crystal	method	remark	result
P transport along the Σ5 (001) twist grain boundary in fcc Ir	DFT (PBEsol)	the same calculation in r2SCAN missed its lab check	activation energy for diffusion along [310] (including any defect formation energy) 2.12 eV; activation energy for diffusion along [-130] (including any defect formation energy) 2.11 eV; activation energy difference relative to bulk diffusion, along the easiest direction -0.48 eV; activation energy of the triple product sδD_gb minus that of bulk diffusion (easiest direction) -1.98 eV
Pd diffusion along the Σ11 symmetric tilt grain boundary of fcc Cu with boundary plane (113) and tilt axis [1-10]	RPBE	the same calculation in r2SCAN missed its lab check	activation energy for diffusion along [1-10] (including any defect formation energy) 1.20 eV; activation energy for diffusion along [33-2] (including any defect formation energy) 1.60 eV; activation energy difference relative to bulk diffusion, along the easiest direction -0.62 eV; activation energy of the triple product sδD_gb minus that of bulk diffusion (easiest direction) -0.72 eV
Pt diffusion along the (10-11)[1-210] symmetric tilt grain boundary in hcp Ru	DFT (PBEsol)	the same calculation in r2SCAN missed its lab check	activation energy for diffusion along [1-210] (including any defect formation energy) 3.99 eV; activation energy for diffusion along [10-1-2] (including any defect formation energy) 4.62 eV; activation energy difference relative to bulk diffusion, along the easiest direction -1.35 eV; activation energy of the triple product sδD_gb minus that of bulk diffusion (easiest direction) -1.41 eV
grain boundary diffusion of Cl along the Σ5 (310)[001] symmetric tilt grain boundary in fcc Rh	DFT (PBEsol)	the same calculation in r2SCAN missed its lab check	activation energy for diffusion along [1-30] (including any defect formation energy) 1.37 eV
Sc diffusion in the Al bulk	DFT (PBEsol)	the same calculation in r2SCAN missed its lab check	activation energy for diffusion (including any defect formation energy) 1.63 eV